Calculated properties

We ran MACE-MPA-0 (machine-learned potential) on the Hf-Al compound Hf3Al5 in Pmmm, #47 and found that its K0 is 119 GPa.